crystal	space group	functional	result
FeRaAsO	#129	r2SCAN	ħω_p 1.72 eV; root-mean-square Fermi velocity 1.93 ×10⁵ m/s; ρ0 × λ 36.8 ×10⁻¹⁶ Ω m²; ωp,min 0.17 eV; ωp,max 2.10 eV; product of resistivity and electron mean free path along the most favourable axis 24.7 ×10⁻¹⁶ Ω m²
YLa2Sr	#166	r2SCAN	ħω_p 2.22 eV; root-mean-square Fermi velocity 2.64 ×10⁵ m/s; ρ0 × λ 29.1 ×10⁻¹⁶ Ω m²; ωp,min 2.15 eV; ωp,max 2.34 eV; product of resistivity and electron mean free path along the most favourable axis 28.9 ×10⁻¹⁶ Ω m²
Nb4LaS8	#12	r2SCAN	ħω_p 0.53 eV; root-mean-square Fermi velocity 1.28 ×10⁵ m/s; ρ0 × λ 283 ×10⁻¹⁶ Ω m²; ωp,min 0.14 eV; ωp,max 0.65 eV; product of resistivity and electron mean free path along the most favourable axis 170 ×10⁻¹⁶ Ω m²
La4IrZn3	P4/mmm	r2SCAN	ħω_p 3.54 eV; root-mean-square Fermi velocity 3.79 ×10⁵ m/s; ρ0 × λ 16.1 ×10⁻¹⁶ Ω m²; ωp,min 2.88 eV; ωp,max 3.82 eV; product of resistivity and electron mean free path along the most favourable axis 13.8 ×10⁻¹⁶ Ω m²
RuY3La	#2	r2SCAN	ħω_p 1.51 eV; root-mean-square Fermi velocity 1.78 ×10⁵ m/s; ρ0 × λ 41.8 ×10⁻¹⁶ Ω m²; ωp,min 1.35 eV; ωp,max 1.69 eV; product of resistivity and electron mean free path along the most favourable axis 33.8 ×10⁻¹⁶ Ω m²
CaSr6Ba2	#12	r2SCAN	ħω_p 0.62 eV; root-mean-square Fermi velocity 1.94 ×10⁵ m/s; ρ0 × λ 294 ×10⁻¹⁶ Ω m²; ωp,min 0.40 eV; ωp,max 0.73 eV; product of resistivity and electron mean free path along the most favourable axis 214 ×10⁻¹⁶ Ω m²
PuSb	P4/mmm	r²SCAN+rVV10	ħω_p 3.99 eV; root-mean-square Fermi velocity 3.96 ×10⁵ m/s; ρ0 × λ 18.7 ×10⁻¹⁶ Ω m²; ωp,min 1.74 eV; ωp,max 6.46 eV; product of resistivity and electron mean free path along the most favourable axis 10.3 ×10⁻¹⁶ Ω m²
Bi2AgBa6I3	#12	r²SCAN+rVV10	ħω_p 1.07 eV; root-mean-square Fermi velocity 2.35 ×10⁵ m/s; ρ0 × λ 106 ×10⁻¹⁶ Ω m²; ωp,min 0.72 eV; ωp,max 1.48 eV; product of resistivity and electron mean free path along the most favourable axis 57.2 ×10⁻¹⁶ Ω m²
AlIrMg2Ba	#123	r2SCAN	ħω_p 3.00 eV; root-mean-square Fermi velocity 5.45 ×10⁵ m/s; ρ0 × λ 33.2 ×10⁻¹⁶ Ω m²; ωp,min 2.61 eV; ωp,max 3.66 eV; product of resistivity and electron mean free path along the most favourable axis 20.3 ×10⁻¹⁶ Ω m²
Pd7Ni	#225	r2SCAN	ħω_p 5.92 eV; root-mean-square Fermi velocity 4.07 ×10⁵ m/s; ρ0 × λ 7.45 ×10⁻¹⁶ Ω m²; transport spin polarisation 16 %
RhCr4CuSe8	#216	r2SCAN	ħω_p 2.13 eV; root-mean-square Fermi velocity 3.43 ×10⁵ m/s; ρ0 × λ 40.2 ×10⁻¹⁶ Ω m²; transport spin polarisation -65 %
La4SnSi3	Cm	r2SCAN	ħω_p 2.13 eV; root-mean-square Fermi velocity 2.81 ×10⁵ m/s; ρ0 × λ 32.5 ×10⁻¹⁶ Ω m²; ωp,min 2.00 eV; ωp,max 2.31 eV; product of resistivity and electron mean free path along the most favourable axis 28.6 ×10⁻¹⁶ Ω m²
Nb2Mn3Ru	C2	r2SCAN	ħω_p 1.97 eV; root-mean-square Fermi velocity 1.47 ×10⁵ m/s; ρ0 × λ 20.4 ×10⁻¹⁶ Ω m²; ωp,min 1.66 eV; ωp,max 2.13 eV; product of resistivity and electron mean free path along the most favourable axis 17.7 ×10⁻¹⁶ Ω m²
SnTh3N3	#12	r2SCAN	ħω_p 2.30 eV; root-mean-square Fermi velocity 5.85 ×10⁵ m/s; ρ0 × λ 68.3 ×10⁻¹⁶ Ω m²; ωp,min 0.25 eV; ωp,max 3.95 eV; product of resistivity and electron mean free path along the most favourable axis 24.4 ×10⁻¹⁶ Ω m²